Simulation summary

| crystal | space group | system | theory | wavenumber below which vibrational modes carry 50% of the heat current [cm^-1] | wavenumber below which vibrational modes carry 90% of the heat current [cm^-1] |
|---|---|---|---|---|---|
| BaNb7O9 | P4/mmm | temperature: 600 K | r2SCAN | 143 | 499 |
| CsC10 | Im-3 | temperature: 300 K | r2SCAN | 42 | 75 |
| MnCu3 | Pm-3m | at 300 K | r2SCAN | 103 | 165 |
| stannite Cu2HgGeS4 | I-42m | at 300 K | r2SCAN | 26 | 88 |
| AlBS3 | Cmc21 | temperature: 300 K | r2SCAN+rVV10 | 80 | 216 |
| ordered MoSe1.5S0.5 | P3m1 | temperature: 300 K | r2SCAN+rVV10 | 75 | 134 |
| rorisite (CaClF) | P4/nmm | at 300 K | r2SCAN | 106 | 264 |
| Ba4Te3Se | Pmmm | at 300 K | r2SCAN+rVV10 | 44 | 80 |